Calculated properties

Ra2CeOsO6 (P63/mmc, No. 194) / HSE06 / calculated VBM–CBM gap: 1.31 eV
Ba4Ru3O10 (Cmce) / r2SCAN / calculated VBM–CBM gap: 0.44 eV